Simulation summary

LaYSbO2 [I4mm] by PBEsol -> energy of formation -2.7 eV per atom
Cd2Zn4S2Te3Se [C2] by HSE06 -> energy of formation -0.5 eV per atom